First-principles data

## Al$_{5}$As$_{3}$Se$_{3}$ (space group Pmm2, orthorhombic), at 1.5 GPa
GGA-PBEsol results
hole eff. mass (directional harmonic avg.): 0.794 mₑ

## Ti$_{4}$Sr$_{3}$BaO$_{12}$ (space group Amm2, orthorhombic)
GGA-PBEsol results
conduction-band effective mass: 0.57 mₑ

## RuCrMo$_{2}$N$_{4}$ (space group P3m1, trigonal), P3m1 order with 4% unlike pairs
WC results
remark: doubtful: it includes the strain energy of another functional's geometry
energy measured from that of the P$\bar{3}$m1 ordering with an unlike-pair fraction of 18%: 17.87 meV per atom

## lanthanum aluminate (LaAlO$_{3}$) (space group Pm$\bar{3}$m, cubic), on the lattice of LaTiO3
GGA-PBEsol results
remark: without LO-TO splitting
highest-frequency Γ mode without LO–TO splitting: 547 cm-1

## Pt$_{7}$Ti (space group P$\bar{6}$m2, hexagonal)
MS-B86bl results
cell volume per atom: 15.0 A^3/atom

## NiW$_{3}$Nb$_{2}$ (space group C2, monoclinic), at 8 GPa
r²SCAN results
cell volume per atom: 15.5 A^3/atom

## beta-magnesium molybdate, +4.5% uniaxial strain along [100]
r²SCAN results
remark: doubtful
hole eff. mass (directional harmonic avg.): 5.866 mₑ

## tetragonal SRO (space group I4/mcm, tetragonal), at 1.5 GPa
LDA+SOC results
magnetization M: 0.25 μB/atom
experimental value: SrRuO3 (orthorhombic) at ambient pressure: saturation moment per atom = 0.28 μB (low temperature)

## Tl$_{2}$BaSe$_{2}$O$_{8}$ (space group R$\bar{3}$m, rhombohedral)
HSE06 results
calculated electronic band gap: 5.48 eV

## TiO (space group P-62m)
MACE-MPA-0 (machine-learned potential) results
Hill-averaged shear modulus G$_{H}$: 64.45 GPa
Young's modulus (Voigt–Reuss–Hill average): 172.8 GPa
elastic stiffness constant C$_{11}$: 252.7 GPa
elastic stiffness constant C$_{12}$: 147.0 GPa
elastic stiffness constant C$_{13}$: 133.4 GPa
elastic stiffness constant C$_{33}$: 291.2 GPa

## manganese selenide (MnSe) (space group P6$_{3}$/mmc, hexagonal), spins up-down-up-down
HISS results
max. atomic spin moment m$_{s}$: 4.345 Bohr magnetons

## V3Nb3Ge2Si (space group P-62m), no spin
GGA-PBEsol results
calculated electronic band gap: 0.00 eV

## Mo5Ru2 (space group C2/m)
HISS results
calculated electronic band gap: 0.00 eV

## HfTl$_{2}$MgTe$_{4}$ (space group P4$_{2}$/mcm, tetragonal)
GGA-PBEsol results
formation enthalpy: -0.45 eV/atom

## NiPt$_{4}$RuSi$_{4}$ (space group Amm2, orthorhombic)
AM05 results
remark: doubtful
density of states within about 0.2 eV of the Fermi energy: 0.419 states/eV per atom

## In$_{4}$AuAg (space group Pmma, orthorhombic)
GGA-PBEsol results
calculated electronic band gap: 0.00 eV